| formula | system | theory | remark | result |
|---|---|---|---|---|
| amorphous In-Ga-Zn-O (In:Ga:Zn = 2:3:1) | O atom (bonded to 2 In and 1 Ga; 3.11 Å from the defect) at interstitial H (charge -1; as a hydroxyl; nearest metals Ga at 2.3 Å, Zn at 2.5 Å, Zn at 2.8 Å, Ga at 2.9 Å and In at 2.9 Å) | r²SCAN | such values missed their lab check; a learned potential made the glass; it may ionize in a larger cell; metals trap two of the electrons, and in HSE06 such forms are almost never as stable as charge +1 | ¹⁷O C_Q 5.63 MHz; quadrupolar asymmetry parameter ηQ 0.39 |
| amorphous Ga-Zn mixed oxide with a molar Ga-to-Zn ratio of 1:2 | O atom (of a hydroxyl; neighbours Ga at 1.92 Å (which has 4 O), Zn at 2.12 Å (4 O), Zn at 2.34 Å (5 O); H at 0.974 Å; 0.97 Å from the defect) at interstitial H (charge -1; as a hydroxyl; nearest metals Zn at 2.5 Å, Ga at 2.5 Å, Zn at 2.6 Å, Zn at 2.7 Å and Zn at 3.0 Å) | HSE06 on r2SCAN geometries | such values missed their lab check; a learned potential made the glass; metals trap two of the electrons, and in HSE06 such forms are almost never as stable as charge +1; includes a lasting rearrangement of the glass | ¹⁷O C_Q -6.36 MHz; quadrupolar asymmetry parameter ηQ 0.53 |
| amorphous In-Ga-Zn-O (In:Ga:Zn = 1:2:1) | O atom (bonded to 2 Ga and 1 Zn; 3.40 Å from the defect) at interstitial H (charge -1; as a hydroxyl; nearest metals Ga at 2.4 Å, Zn at 2.6 Å, In at 3.0 Å, Ga at 3.1 Å and Ga at 3.5 Å) | LAK on r2SCAN geometries | such values missed their lab check; a learned potential made the glass; it may ionize in a larger cell; metals trap two of the electrons, and in HSE06 such forms are almost never as stable as charge +1; the sign means little, as η is near 1 | ¹⁷O C_Q -4.92 MHz |
| amorphous form of Ga₂O₃ | O atom (bonded to 3 Ga; to 4 Ga without the defect; 3.60 Å from the defect) at an O vacancy (charge 0; the missing O was bonded to 4 Ga; nearest metals Ga at 2.0 Å, Ga at 2.1 Å, Ga at 2.3 Å, Ga at 2.3 Å and Ga at 3.1 Å) | r²SCAN | such values missed their lab check; a learned potential made the glass | ¹⁷O C_Q 5.00 MHz; quadrupolar asymmetry parameter ηQ 0.80 |
| amorphous In-Ga-Zn-O (In:Ga:Zn = 1:4:1) | O atom (bonded to 2 Ga and 1 Zn at 1.82 to 2.00 Å) (the lower in coupling of 2 such), pristine structure from quench run 4 | r2SCAN with semicore states | such values missed their lab check; a learned potential made the glass | ¹⁷O C_Q 4.71 MHz |
| amorphous In-Ga-Zn-O (In:Ga:Zn = 4:1:1) | O atom (bonded to 2 In, 1 Ga and 1 Zn at 1.97 to 2.20 Å), pristine structure from quench run 5 | LAK on r2SCAN geometries | such values missed their lab check; a learned potential made the glass | ¹⁷O C_Q 2.51 MHz |
| amorphous Ga-Zn mixed oxide with a molar Ga-to-Zn ratio of 1:1 | O atom (bonded to 1 Ga and 2 Zn; 2.97 Å from the defect) at an O vacancy (charge 0; the missing O was bonded to 1 Ga and 3 Zn; nearest metals Zn at 1.6 Å, Zn at 1.6 Å, Zn at 1.9 Å, Ga at 2.2 Å and Ga at 3.2 Å) | HSE06 on r2SCAN geometries | such values missed their lab check; a learned potential made the glass | ¹⁷O C_Q 4.53 MHz |
| amorphous In-Ga mixed oxide with a molar In-to-Ga ratio of 3:1 | O atom (bonded to 3 In; 2.37 Å from the defect) at an O vacancy with one H 2.3 Å away (charge -1; as H on metal; the missing O was bonded to 3 In; the metals nearest to the vacant site are In at 1.3 Å, In at 2.0 Å, In at 2.5 Å, In at 3.7 Å and In at 3.8 Å) | HSE06 on r2SCAN geometries | such values missed their lab check; a learned potential made the glass; the structure isn't a minimum in HSE06; it may ionize in a larger cell; metals trap two of the electrons, and in HSE06 such forms are almost never as stable as charge +1 | ¹⁷O C_Q 4.01 MHz |
| amorphous In-Zn mixed oxide with a molar In-to-Zn ratio of 5:1 | O atom (bonded to 3 In and 1 Zn; 3.02 Å from the defect) at an O vacancy (charge +2; the missing O was bonded to 3 In; nearest metals In at 2.3 Å, In at 2.5 Å, In at 3.2 Å, In at 3.6 Å and In at 3.7 Å) | r²SCAN | such values missed their lab check; a learned potential made the glass; includes a lasting rearrangement of the glass; the sign means little, as η is near 1 | ¹⁷O C_Q 3.05 MHz; quadrupolar asymmetry parameter ηQ 0.93 |
| amorphous In-Ga-Zn-O (In:Ga:Zn = 1:3:6) | O atom (bonded to 1 Ga and 3 Zn; 2.59 Å from the defect) at interstitial H (charge -1; as H on metal; nearest metals In at 1.8 Å, Zn at 1.9 Å, Zn at 2.5 Å, Zn at 3.0 Å and Zn at 3.0 Å) | LAK on r2SCAN geometries | such values missed their lab check; a learned potential made the glass; usually not the lowest form at this charge | ¹⁷O C_Q 2.16 MHz |
| amorphous In-Ga-Zn-O (In:Ga:Zn = 2:1:3) | O atom (neighbours Zn at 1.85 Å (which has 4 O), Zn at 1.94 Å (5 O), In at 2.16 Å (4 O); 3.3 Å from the defect) at an O vacancy holding one H (charge -1; as H on metal; the missing O was bonded to 3 In; nearest metals In at 2.1 Å, In at 2.6 Å, In at 2.6 Å, Ga at 2.6 Å and Ga at 3.1 Å) | HSE06 on r2SCAN geometries | such values missed their lab check; a learned potential made the glass; the structure isn't a minimum in HSE06; it may ionize in a larger cell; metals trap two of the electrons, and in HSE06 such forms are almost never as stable as charge +1 | ¹⁷O C_Q 4.26 MHz; quadrupolar asymmetry parameter ηQ 0.74 |
| amorphous In-Ga mixed oxide with a molar In-to-Ga ratio of 1:2 | O atom (bonded to 3 In; 3.09 Å from the defect) at an O vacancy holding two H (charge +2; as one H on metal and a hydroxyl; the missing O was bonded to 1 In and 2 Ga; nearest metals Ga at 1.9 Å, In at 2.2 Å, Ga at 2.5 Å, Ga at 2.8 Å and Ga at 3.6 Å) | HSE06 on r2SCAN geometries | such values missed their lab check; a learned potential made the glass | ¹⁷O C_Q 5.17 MHz |
| amorphous In-Zn mixed oxide with a molar In-to-Zn ratio of 1:5 | O atom (bonded to 2 In and 2 Zn; 2.95 Å from the defect) at an O vacancy holding one H (charge +1; as H on metal; the missing O was bonded to 2 In and 2 Zn; nearest metals Zn at 2.0 Å, Zn at 2.0 Å, In at 2.2 Å, In at 2.9 Å and Zn at 3.2 Å) | HSE06 on r2SCAN geometries | such values missed their lab check; a learned potential made the glass; the sign means little, as η is near 1 | ¹⁷O C_Q -2.54 MHz |
| amorphous In-Zn mixed oxide with a molar In-to-Zn ratio of 1:1 | O atom (bonded to 2 In and 2 Zn; 3.38 Å from the defect) at an O vacancy with one H 2.3 Å away (charge -1; as H on metal; the missing O was bonded to 1 In and 3 Zn; the metals nearest to the vacant site are In at 1.5 Å, Zn at 1.7 Å, Zn at 1.9 Å, Zn at 2.4 Å and Zn at 3.4 Å) | LAK on r2SCAN geometries | such values missed their lab check; a learned potential made the glass; it may ionize in a larger cell; metals trap two of the electrons, and in HSE06 such forms are almost never as stable as charge +1 | ¹⁷O C_Q 2.55 MHz |
| amorphous Ga-Zn oxide (Ga:Zn = 5:1) | O atom (bonded to 3 Ga at 1.86 to 2.06 Å), defect-free, quenched sample 4 | LAK on r2SCAN geometries | such values missed their lab check; a learned potential made the glass | ¹⁷O C_Q 4.83 MHz |
| amorphous InGaZnO₄ cooled from the melt at 3 K/ps | O atom (bonded to 2 In and 1 Ga; 3.58 Å from the defect) at an O vacancy (charge +2; the missing O was bonded to 2 In and 1 Ga; nearest metals In at 2.0 Å, Ga at 2.1 Å, Ga at 2.5 Å, In at 2.7 Å and Ga at 3.3 Å) | HSE06 on r2SCAN geometries | such values missed their lab check; a learned potential made the glass | ¹⁷O C_Q 5.50 MHz |
| amorphous In-Zn mixed oxide with a molar In-to-Zn ratio of 1:2 | O atom (bonded to 5 Zn; 3.34 Å from the defect) at interstitial H (charge +1; as a hydroxyl; nearest metals Zn at 2.3 Å, Zn at 2.4 Å, In at 2.5 Å, Zn at 2.5 Å and Zn at 2.6 Å) | HSE06 on r2SCAN geometries | such values missed their lab check; a learned potential made the glass | ¹⁷O C_Q 2.51 MHz |
| amorphous In-Ga mixed oxide with a molar In-to-Ga ratio of 1:5 | O atom (bonded to 3 Ga; 2.63 Å from the defect) at an O vacancy holding one H (charge -1; as H on metal; the missing O was bonded to 1 In and 2 Ga; nearest metals Ga at 1.8 Å, In at 2.1 Å, Ga at 2.1 Å, Ga at 3.4 Å and Ga at 3.6 Å) | r²SCAN | such values missed their lab check; a learned potential made the glass; metals trap two of the electrons, and in HSE06 such forms are almost never as stable as charge +1 | ¹⁷O C_Q 4.42 MHz; quadrupolar asymmetry parameter ηQ 0.03 |
| amorphous In-Ga-Zn-O (In:Ga:Zn = 1:1:2) | O atom (bonded to 1 In and 3 Zn; 3.49 Å from the defect) at interstitial H (charge +1; as a hydroxyl; nearest metals Zn at 2.3 Å, Zn at 2.4 Å, Ga at 2.8 Å, Zn at 3.1 Å and Ga at 3.2 Å) | LAK on r2SCAN geometries | such values missed their lab check; a learned potential made the glass | ¹⁷O C_Q 2.04 MHz |
| amorphous In-Ga-Zn-O (In:Ga:Zn = 3:1:1) | O atom (bonded to 2 In and 1 Zn; 3.02 Å from the defect) at an O vacancy with one H 3.9 Å away (charge -1; as H on metal; the missing O was bonded to 2 In and 1 Zn; the metals nearest to the vacant site are Ga at 1.1 Å, Zn at 1.8 Å, Zn at 2.0 Å, In at 3.3 Å and Zn at 3.4 Å) | LAK on r2SCAN geometries | such values missed their lab check; a learned potential made the glass; it may ionize in a larger cell; metals trap two of the electrons, and in HSE06 such forms are almost never as stable as charge +1; the sign means little, as η is near 1 | ¹⁷O C_Q -4.53 MHz |
| amorphous In-Ga-Zn oxide (In:Ga:Zn = 1:3:2) | O atom (bonded to 2 Ga and 2 Zn; 3.00 Å from the defect) at an O vacancy holding one H (charge +1; as H on metal; the missing O was bonded to 2 Ga and 1 Zn; nearest metals Ga at 1.8 Å, Zn at 2.0 Å, Ga at 2.8 Å, Zn at 3.3 Å and Ga at 3.5 Å) | r²SCAN | such values missed their lab check; a learned potential made the glass; includes a lasting rearrangement of the glass | ¹⁷O C_Q 2.76 MHz; quadrupolar asymmetry parameter ηQ 0.05 |
| amorphous In-Ga-Zn-O (In:Ga:Zn = 3:2:1) | O atom (bonded to 2 In and 2 Zn; 3.01 Å from the defect) at interstitial H (charge -1; as a hydroxyl; nearest metals Ga at 2.5 Å, In at 2.6 Å, Zn at 2.6 Å, Zn at 3.0 Å and In at 3.1 Å) | HSE06 on r2SCAN geometries | such values missed their lab check; a learned potential made the glass; it may ionize in a larger cell; metals trap two of the electrons, and in HSE06 such forms are almost never as stable as charge +1; includes a lasting rearrangement of the glass; the sign means little, as η is near 1 | ¹⁷O C_Q -2.48 MHz |
| amorphous form of In₂O₃ | O atom (bonded to 4 In at 2.04 to 2.38 Å), pristine structure from quench run 5 | LAK on r2SCAN geometries | such values missed their lab check; a learned potential made the glass | ¹⁷O C_Q 3.32 MHz |
| amorphous In-Ga mixed oxide with a molar In-to-Ga ratio of 2:1 | O atom (bonded to 3 In and 1 Ga; 3.89 Å from the defect) at interstitial H (charge +1; as a hydroxyl; nearest metals Ga at 2.2 Å, Ga at 2.5 Å, In at 2.7 Å, In at 2.8 Å and Ga at 2.8 Å) | r²SCAN | such values missed their lab check; a learned potential made the glass | ¹⁷O C_Q -3.59 MHz; quadrupolar asymmetry parameter ηQ 0.64 |
| amorphous Ga-Zn mixed oxide with a molar Ga-to-Zn ratio of 2:1 | O atom (bonded to 3 Ga and 1 Zn; to 2 Ga and 1 Zn without the defect; 3.43 Å from the defect) at interstitial H (charge -1; as a hydroxyl; nearest metals Ga at 2.4 Å, Ga at 2.4 Å, Ga at 2.6 Å, Ga at 2.9 Å and Ga at 3.0 Å) | HSE06 on r2SCAN geometries | such values missed their lab check; a learned potential made the glass; metals trap two of the electrons; includes a lasting rearrangement of the glass; the sign means little, as η is near 1 | ¹⁷O C_Q -3.28 MHz |
| amorphous Ga-Zn mixed oxide with a molar Ga-to-Zn ratio of 1:5 | O atom (neighbours Zn at 1.96 Å (which has 4 O), Zn at 1.97 Å (3 O), Zn at 2.05 Å (4 O), Zn at 2.09 Å (4 O); 2.95 Å from the defect) at an O vacancy (charge 0; the missing O was bonded to 2 Ga and 1 Zn; nearest metals Ga at 1.6 Å, Ga at 1.8 Å, Zn at 2.5 Å, Zn at 3.0 Å and Zn at 3.4 Å) | r²SCAN | such values missed their lab check; a learned potential made the glass; the sign means little, as η is near 1 | ¹⁷O C_Q -2.59 MHz; quadrupolar asymmetry parameter ηQ 0.94 |
| amorphous In-Zn mixed oxide with a molar In-to-Zn ratio of 2:1 | O atom (bonded to 4 In; 2.66 Å from the defect) at an O vacancy holding one H (charge +1; as H on metal; the missing O was bonded to 3 In; nearest metals In at 2.1 Å, In at 2.2 Å, In at 2.5 Å, Zn at 3.1 Å and Zn at 3.1 Å) | r²SCAN | such values missed their lab check; a learned potential made the glass | ¹⁷O C_Q 1.27 MHz; quadrupolar asymmetry parameter ηQ 0.63 |
| amorphous In-Zn mixed oxide with a molar In-to-Zn ratio of 1:3 | O atom (of a hydroxyl; neighbours Zn at 2.07 Å (which has 4 O), In at 2.22 Å (6 O), In at 2.35 Å (6 O); H at 0.974 Å; 0.97 Å from the defect) at interstitial H (charge +1; as a hydroxyl; nearest metals Zn at 2.4 Å, In at 2.5 Å, Zn at 2.5 Å, In at 2.6 Å and Zn at 3.0 Å) | r²SCAN | such values missed their lab check; a learned potential made the glass | ¹⁷O C_Q -5.60 MHz; quadrupolar asymmetry parameter ηQ 0.43 |
| amorphous In-Ga-Zn-O (In:Ga:Zn = 5:1:3) | O atom (bonded to 4 In; 3.09 Å from the defect) at an O vacancy (charge +2; the missing O was bonded to 3 In and 1 Zn; nearest metals Zn at 2.2 Å, In at 2.4 Å, In at 2.5 Å, In at 2.6 Å and In at 3.0 Å) | HSE06 on r2SCAN geometries | such values missed their lab check; a learned potential made the glass | ¹⁷O C_Q 1.30 MHz |
| amorphous In-Ga mixed oxide with a molar In-to-Ga ratio of 1:1 | O atom (bonded to 1 In and 3 Ga; to 1 In and 2 Ga without the defect; 3.41 Å from the defect) at interstitial H (charge -1; as a hydroxyl; nearest metals Ga at 2.3 Å, Ga at 2.5 Å, In at 2.6 Å, Ga at 2.6 Å and In at 2.9 Å) | r²SCAN | such values missed their lab check; a learned potential made the glass; metals trap two of the electrons, and in HSE06 such forms are almost never as stable as charge +1; includes a lasting rearrangement of the glass | ¹⁷O C_Q -2.80 MHz; quadrupolar asymmetry parameter ηQ 0.45 |
| amorphous In-Ga-Zn-O (In:Ga:Zn = 2:1:1) | O atom (neighbours Ga at 1.83 Å (which has 4 O), Zn at 1.90 Å (4 O), In at 2.18 Å (3 O); 2.27 Å from the defect) at an O vacancy holding one H (charge -1; as H on metal; the missing O was bonded to 1 In and 2 Ga; nearest metals Ga at 1.9 Å, Ga at 2.0 Å, In at 2.3 Å, In at 3.0 Å and Zn at 3.5 Å) | HSE06 on r2SCAN geometries | such values missed their lab check; a learned potential made the glass; it may ionize in a larger cell; metals trap two of the electrons, and in HSE06 such forms are almost never as stable as charge +1; the sign means little, as η is near 1 | ¹⁷O C_Q 3.66 MHz; quadrupolar asymmetry parameter ηQ 0.87 |